Task: estimate the r²SCAN+rVV10 result for a random solid solution of ZrSe1.5S1.5 [#11].
Answer: mean nearest neighbour distances (Zr–Se) 2.77 Å, mean nearest neighbour distances (Zr–S) 2.70 Å, mean nearest neighbour distances (Se–Se) 2.34 Å, mean nearest neighbour distances (Se–S) 2.22 Å and mean nearest neighbour distances (S–S) 2.07 Å

Q: What does r2SCAN give for a random solid solution of Zr0.875Nb0.125O2 [#14]?
A: The mean nearest neighbour distances (Zr–O) is 2.16 Å and the mean nearest neighbour distances (Nb–O) is 2.13 Å.

Task: estimate the r2SCAN result for a random solid solution of GaP0.5As0.5 [#186].
Answer: mean nearest neighbour distances (Ga–P) 2.37 Å and mean nearest neighbour distances (Ga–As) 2.44 Å

Task: estimate the r2SCAN result for a random solid solution of Zn0.2Mg1.8PN3 [#36].
Answer: mean nearest neighbour distances (Zn–N) 2.06 Å and mean nearest neighbour distances (Mg–N) 2.09 Å

Q: What does r²SCAN+rVV10 give for a random solid solution of MgTe0.378Se0.622 [#216]?
A: The mean nearest neighbour distances (Mg–Te) is 2.76 Å and the mean nearest neighbour distances (Mg–Se) is 2.59 Å.

Q: What does r2SCAN give for a random solid solution of Ca0.1Sr0.9MoO4 [#88]?
A: The mean nearest neighbour distances (Ca–O) is 2.51 Å and the mean nearest neighbour distances (Sr–O) is 2.59 Å.

Task: estimate the r2SCAN result for a random alloy of Ba0.75Sr0.25Cu2O2 [I41/amd].
Answer: mean nearest neighbour distances (Ba–O) 2.79 Å and mean nearest neighbour distances (Sr–O) 2.64 Å

Task: estimate the r2SCAN result for a random solid solution of V0.5Cr0.5Si2 [#180].
Answer: mean nearest neighbour distances (V–Si) 2.54 Å and mean nearest neighbour distances (Cr–Si) 2.53 Å

Q: What does r²SCAN+rVV10 give for a random solid solution of Sc0.5Ti0.5Te [#194]?
A: The mean nearest neighbour distances (Sc–Te) is 2.92 Å and the mean nearest neighbour distances (Ti–Te) is 2.88 Å.

Task: estimate the r2SCAN result for a random alloy of BaSi0.5Ge0.5O3 [P212121].
Answer: mean nearest neighbour distances (Si–O) 1.64 Å and mean nearest neighbour distances (Ge–O) 1.76 Å

Task: estimate the r2SCAN result for a random solid solution of Mg0.25Zn0.75SiP2 [#122].
Answer: mean nearest neighbour distances (Mg–P) 2.49 Å and mean nearest neighbour distances (Zn–P) 2.38 Å

Q: What does r2SCAN give for a random alloy of Sr0.75Ba0.25WO4 [I41/a]?
A: The mean nearest neighbour distances (Sr–O) is 2.62 Å and the mean nearest neighbour distances (Ba–O) is 2.72 Å.

Task: estimate the r2SCAN result for a random alloy of Sc1.5Ti1.5InN [Pm-3m].
Answer: mean nearest neighbour distances (Sc–N) 2.19 Å and mean nearest neighbour distances (Ti–N) 2.13 Å

Q: What does r2SCAN give for a random alloy of Mo0.476Nb0.524Si2 [P6222]?
A: The mean nearest neighbour distances (Mo–Si) is 2.65 Å and the mean nearest neighbour distances (Nb–Si) is 2.67 Å.

Q: What does r2SCAN give for a random alloy of GaP0.933N0.067 [P63mc]?
A: The mean nearest neighbour distances (Ga–P) is 2.36 Å and the mean nearest neighbour distances (Ga–N) is 2.06 Å.

Task: estimate the r2SCAN result for a random solid solution of Zr2Se0.75S0.25 [#58].
Answer: mean nearest neighbour distances (Zr–Se) 2.78 Å and mean nearest neighbour distances (Zr–S) 2.73 Å

Q: What does r2SCAN give for a random solid solution of Al1.75As0.25O3 [#167]?
A: The mean nearest neighbour distances (Al–O) is 1.93 Å and the mean nearest neighbour distances (As–O) is 2.14 Å.

Task: estimate the r²SCAN+U result for a random solid solution of Mo0.25V0.75O2 [#136].
Answer: mean nearest neighbour distances (Mo–O) 1.99 Å and mean nearest neighbour distances (V–O) 1.95 Å

Task: estimate the r2SCAN result for a random solid solution of Si2.875Fe0.125N4 [#176].
Answer: mean nearest neighbour distances (Si–N) 1.73 Å and mean nearest neighbour distances (Fe–N) 1.85 Å

Q: What does r2SCAN give for a random solid solution of Ti0.5Mn0.5B2 [#191]?
A: The mean nearest neighbour distances (Ti–B) is 2.35 Å and the mean nearest neighbour distances (Mn–B) is 2.35 Å.

Task: estimate the r2SCAN result for a random solid solution of ZnSiAs0.5P1.5 [#122].
Answer: mean nearest neighbour distances (Zn–As) 2.43 Å, mean nearest neighbour distances (Zn–P) 2.37 Å, mean nearest neighbour distances (Si–As) 2.34 Å and mean nearest neighbour distances (Si–P) 2.26 Å

Task: estimate the r2SCAN result for a random solid solution of SrAg0.25Cu0.75As [#194].
Answer: mean nearest neighbour distances (Ag–As) 2.60 Å and mean nearest neighbour distances (Cu–As) 2.46 Å

Task: estimate the r2SCAN result for a random solid solution of ZnSn0.875Si0.125P2 [#122].
Answer: mean nearest neighbour distances (Sn–P) 2.52 Å and mean nearest neighbour distances (Si–P) 2.29 Å

Q: What does r2SCAN give for a random solid solution of Hf0.25Mn0.75B2 [#191]?
A: The mean nearest neighbour distances (Hf–B) is 2.42 Å and the mean nearest neighbour distances (Mn–B) is 2.37 Å.

Task: estimate the r2SCAN result for a random alloy of V0.75Sc0.25B2 [P6/mmm].
Answer: mean nearest neighbour distances (V–B) 2.34 Å and mean nearest neighbour distances (Sc–B) 2.37 Å

Q: What does r²SCAN+rVV10 give for a random solid solution of Bi2.571Sb1.429GeTe7 [#164]?
A: The mean nearest neighbour distances (Bi–Te) is 3.15 Å and the mean nearest neighbour distances (Sb–Te) is 3.10 Å.

Task: estimate the r2SCAN result for a random alloy of Lu0.75Gd0.25TaO4 [P2/c].
Answer: mean nearest neighbour distances (Lu–O) 2.34 Å and mean nearest neighbour distances (Gd–O) 2.39 Å

Q: What does r2SCAN give for a random alloy of Y0.754Ho0.246N [Fm-3m]?
A: The mean nearest neighbour distances (Y–N) is 2.44 Å and the mean nearest neighbour distances (Ho–N) is 2.43 Å.

Q: What does r2SCAN give for a random solid solution of Ni0.5Ru0.5Al [#221]?
A: The mean nearest neighbour distances (Ni–Al) is 2.53 Å and the mean nearest neighbour distances (Ru–Al) is 2.54 Å.

Q: What does r2SCAN give for a random alloy of Hf0.625Sn0.375O2 [Pbcn]?
A: The mean nearest neighbour distances (Hf–O) is 2.09 Å and the mean nearest neighbour distances (Sn–O) is 2.08 Å.

Q: What does r²SCAN+rVV10 give for a random solid solution of Mg0.25Mn0.75Se [#186]?
A: The mean nearest neighbour distances (Mg–Se) is 2.56 Å and the mean nearest neighbour distances (Mn–Se) is 2.53 Å.

Task: estimate the r²SCAN+rVV10 result for a random solid solution of NbSe0.5S1.5 [#194].
Answer: mean nearest neighbour distances (Nb–Se) 2.61 Å and mean nearest neighbour distances (Nb–S) 2.48 Å